Simulation summary

Mg-Nb codoped zincblende GaN with 8.33% and 4.17% of the cations replaced, respectively, 0 GPa, Ga42Mg4Nb2N48 quasirandom supercell, single configuration by LDA (remark: not checked against measurements) -> lattice constant a 4.489 angstrom
Mg-Hf co-doped wurtzite Al0.67Sc0.33N with 8.33% Mg and 8.33% Hf on the cation sites, 0 GPa, Al24Sc16Hf4Mg4N48 quasirandom supercell, single configuration by r2SCAN (remark: not checked against measurements) -> lattice constant a 3.352 angstrom, c 4.958 angstrom
wurtzite Al0.83Sc0.17N alloyed with In at 16.7% of the cation sites, 0 GPa, Al32Sc8In8N48 quasirandom supercell, single configuration by r2SCAN (remark: not checked against measurements) -> lattice constant a 3.248 angstrom, c 5.154 angstrom
polar o-phase of HfO2 (Pca2₁), +2% biaxial strain in the (011) plane of the film by LDA (remark: not checked against measurements) -> lattice constant a 5.286 angstrom, unit-cell parameter b 4.981 angstrom, c 5.013 angstrom